Computed values

crystal; symmetry; functional; remark; result
elpasolite-type Rb2NaAlF6; -; r2SCAN; -; "electron density of states mass 0.50 m_e; effective density of conduction states at 300 K 8.8e+18 per cm³; distance to the next conduction band 2.23 eV; hole mass 7.0 m_e; hole density of states mass 20 m_e; effective density of valence states at 300 K 2.3e+21 per cm³"
monoclinic potassium tetracyanopalladate(II); P21/c, monoclinic; r2SCAN; -; "shear modulus 4.6 GPa; Young's modulus 12.4 GPa; Poisson ratio 0.36; density 2.15 g/cm³; hydrostatic bulk modulus 12.3 GPa; universal anisotropy index 1.5"
tetragonal Co7 Ga16 Ti6; I4/mmm, tetragonal; r2SCAN; metallic, and in good metals electrons carry most of the heat; "density 7.52 g/cm³; longitudinal sound speed 5.45 km/s; transverse sound speed 2.98 km/s; mean sound speed 3.32 km/s; Debye temperature 412 K; minimum lattice thermal conductivity 1.1 W/(m K)"
Ti2NbCu; P4/mmm; r2SCAN; -; "width of hyperbolic range 0.00 eV; mean interband ε2 from 800 to 2500 nm 49"
monoclinic Be1 H3 P1; C2, monoclinic; r²SCAN+rVV10; -; "energy above hull 51 meV/atom; cohesive energy 2.99 eV/atom; density 1.11 g/cm³"
trigonal Cr1 O6 Pb1 Tc1; P312, trigonal; r2SCAN; -; "sizes of spin moments (with spin-orbit coupling, Cr) 2.06 μB; sizes of spin moments (with spin-orbit coupling, Tc) 0.42 μB; net spin moment (with spin-orbit coupling) 3.00 μB per formula unit"
tetragonal Al9 Mg1 Pt2; I41/amd, tetragonal; r2SCAN; -; resistivity times mean free path along worst axis 32.8 ×10⁻¹⁶ Ω m²
orthorhombic Au3 Zn13; Amm2, orthorhombic; r2SCAN; -; calculated band gap 0.00 eV
orthorhombic Ca1 Pd1 Sr2; Cmcm, orthorhombic; r2SCAN; -; "unscreened plasma energy of free electrons 2.29 eV; least unscreened plasma energy over polarisations 1.81 eV; lowest plasmon 5.65 eV; plasmonic quality −ε1/ε2 at 633 nm 1.1; sunlight absorbed by an opaque piece 36 %; daylight through a 10 nm film 55 %"
monoclinic Ag1 In1 La2 Rh1; P21/m, monoclinic; r2SCAN; -; resistivity times mean free path along worst axis 38.3 ×10⁻¹⁶ Ω m²
Na3Pa2NpSe6; C2/m; r²SCAN+rVV10; -; "magnetisation 0.30 T; spin polarisation at Fermi level 99 %"
triclinic Mn2 Ni4 Zr3; P-1, triclinic; r2SCAN; -; "magnetisation 0.46 T; spin polarisation at Fermi level -20 %"